A Zn atom (neighbours O at 1.91, 1.94, 2.09, 2.17 and 2.29 Å; nearest metal Ga at 2.95 Å; 4.87 Å from the defect) at an O vacancy holding one H (charge 0; as H on metal; the missing O was bonded to 1 In, 1 Ga and 2 Zn; nearest metals Ga at 1.8 Å, Zn at 2.1 Å, In at 2.4 Å, Zn at 2.5 Å and Ga at 3.5 Å) in amorphous InGaZnO4 (cooled at 3 K/ps) was studied in r²SCAN (remark: not checked against measurements; a learned potential made the glass; it may ionize in a larger cell; the isotropic part lacks core polarization; this form is never the stable one in HSE06), where its isotropic ⁶⁷Zn hyperfine coupling equals 22.2 MHz, its principal ⁶⁷Zn hyperfine value (smallest in size) equals 21.3 MHz, its principal ⁶⁷Zn hyperfine value (middle in size) equals 21.5 MHz and its principal ⁶⁷Zn hyperfine value (largest in size) equals 23.7 MHz.